Calculations on CsMo3Se3 [P63/m] with r2SCAN+rVV10 yield a n(Cs 5p) per atom summed over filled states of 6.0, an occupied Cs 5p band centre relative to EF of -9.67 eV, a n(Mo 4d) per atom summed over filled states of 5.2, an occupied Mo 4d band centre relative to EF of -3.31 eV, a n(Se 4p) per atom summed over filled states of 4.6 and an occupied Se 4p band centre relative to EF of -4.06 eV.

With r²SCAN, we obtain for MgNi4Au [F-43m] a plasma energy of 4.43 eV, a vF,rms of 3.75 ×10⁵ m/s, a resistivity–mean free path product (ρλ) of 10.6 ×10⁻¹⁶ Ω m² and a degree of spin polarization of the current of 14 %.